Q: What does DD-r²SCANH give for CsPb2F5 (space group I4/mmm) (-0.8% uniaxial strain along [100])?
A: The computed smallest direct gap is 6.416 eV.

Q: What does hybrid DFT (HSE06) give for AlInMgTe$_{4}$ (space group I$\bar{4}$)?
A: The volume is 35 Å³ per atom.

Task: estimate the DFT-LDA result for Ba$_{2}$O$_{6}$SnTa (space group Fm$\bar{3}$m).
Answer: volume 14 Å³ per atom

Task: estimate the DFT-LDA result for CGeSn$_{6}$ (space group P3m1) (under biaxial strain of +2.4% in the (0001) plane, other dimensions fixed).
Answer: computed band gap 0.0 eV